Crystal; Space group; Case; Theory; Remark; Result; experimental value
cubic CoPtZn2; Fm-3m; -; LDA; doubtful; electronic density of states near the Fermi level (within about 0.4 eV) 0.737 states/eV per atom; -
hexagonal Ga3PdSr2(11-20) slab; P-6m2; 4.3 Å film; r2SCAN-L; doubtful; electronic density of states near the Fermi level (within about 0.2 eV) 0.625 states/eV per atom; -
hexagonal BiCaCu(10-10) slab; P63mc; 11.9 Å film; r²SCAN; -; calculated bandgap energy 0.17 eV; -
In4Al4N2As3P3; Cm; -; r²SCAN; -; heat of formation -0.43 eV per atom; -
triclinic AsNbPTa; P1; neutral P_As (next to 2 Nb and 4 Ta), 24-atom cell; optB88-vdW; -; electronic density of states near the Fermi level (within about 0.4 eV) 0.241 states/eV per atom; -
LiH2N; C2/c; sheet, 3 layers; HISS; -; calculated bandgap energy 4.79 eV; -
trigonal Hf2S4Se2Zr; P3m1; As_Se (next to 3 Hf), 1 in 8; r2SCAN+D3(BJ); -; substitution energy E_sub 2.46 eV; -
baddeleyite-type TiO2; P21/c; Cu substituting for Ti, 1 in 8; GGA-PBEsol; -; "total magnetic moment per cell 1 μ_B; largest atomic spin magnetic moment 0.394 μ_B"; -
tetragonal Pd5SbSc; P4/mmm; neutral V_Pd (12-fold site), 28-atom cell, from the pure elements; AM05; doubtful: it includes the strain energy of another functional's geometry; formation enthalpy 2.36 eV; -
MoNiB2; P21/m; (010) surface, 12.1 Å film; GGA-PBEsol; -; electronic density of states near the Fermi level (within about 0.2 eV) 0.390 states/eV per atom; -
D019 InNi3; -; Sb_In, 1 in 6; HSE03; -; "electronic density of states near the Fermi level (within about 0.4 eV) 0.386 states/eV per atom; spin polarisation near the Fermi level -32.50 %; largest atomic spin magnetic moment 0.614 μ_B"; -
trigonal As4GaIn5Sb2; P3m1; Ge_As (site 1 of 4), 1 in 12; PET-OMat-S (machine-learned potential); -; substitution energy E_sub 0.90 eV; -
monoclinic Hf3S2Se6Ti; C2/m; neutral V_S, 36-atom cell, from the pure elements; rVV10; -; formation enthalpy 3.34 eV; -
rhombohedral CuNi(10-11) slab; R-3m; 4.3 Å film; HSE; doubtful: it includes the strain energy of another functional's geometry; γ_surf 1.45 J m-2; -
tetragonal MoTa(100) slab; P4/nmm; 4.8 Å film; r²SCAN; -; work function 3.78 eV; -
cubic NpSb; Fm-3m; -; PBEsol+SOC; -; "electronic density of states near the Fermi level (within about 0.2 eV) 3.045 states/eV per atom; largest atomic spin magnetic moment 3.347 μ_B; magnitude of the largest atomic orbital magnetic moment 4.064 μ_B"; ordered moment 2.5 μB (for Np, 4.2 K)